C11H12N2O2 in P-1; r2SCAN+rVV10; effective hole mass 11° away from the [101] direction 1.8 m_0; effective hole mass 23° away from the [110] direction 16 m_0; hole effective mass mh* at 29° from the (100) normal 27 m_0
LaAuIn3 in I4mm; r2SCAN; reflectivity (450 nm) 58 %; reflectivity (550 nm) 58 %; reflectivity (633 nm) 60 %; reflectivity (650 nm) 61 %
BaCa2SbP in P4mm; r2SCAN with spin–orbit coupling; spin splitting of the valence band 0.00 meV; conduction-electron spin splitting 0.00 meV
C14H5AsO5S2W in P-1; r2SCAN+rVV10; ΔE_hull 408 meV per atom; atomization energy per atom 5.60 eV per atom; crystal density 2.50 g cm⁻³; ΔHf (incl. SOC) -0.184 eV per atom